formula; case; method; remark; isotropic C-13 hyperfine coupling of the atom with the most spin at charge state +1 [MHz]
a Si dangling bond (backed by two C and one N) with B in place of the Si near the interface of nitrided SiO2 on 4H-SiC(11-20); 0.7 Å into the 4H-SiC from interface 2; HSE06 hybrid DFT; "one site in one model; this method missed its lab check"; 84.4